{"formula": "tetragonal (P42/nmc) Hf0.5Zr0.5O2 doped with Mo on 12.5% of the cation sites and charge-compensating vacancies on 6.25% of the cation sites", "case": "σ = 0, single SQS configuration, Zr14Hf12Mo4O64", "xc": "DFT-PBEsol", "remark": "the same calculation in r2SCAN+rVV10 missed its lab check; the tetragonal cell is distorted, and is tetragonal only on average", "mean static permittivity (at fixed strain)": 32.6, "lowest principal static permittivity (at fixed strain)": 25.0, "middle principal static permittivity (at fixed strain)": 35.3, "highest principal static permittivity (at fixed strain)": 37.5}
{"formula": "polar orthorhombic (Pca21) HfO2 with Y on 6.25% of the cation sites, Gd on 6.25% of the cation sites and compensating vacancies on 3.12% of the O sites", "case": "stress-free, one quasi-random Hf28Y2Gd2O62 cell", "xc": "DFT-HSE06", "mean static permittivity (at fixed strain)": 21.5, "static permittivity along the long axis a (at fixed strain)": 18.8, "static permittivity along b (at fixed strain)": 22.0, "static permittivity along the polar axis c (at fixed strain)": 23.7}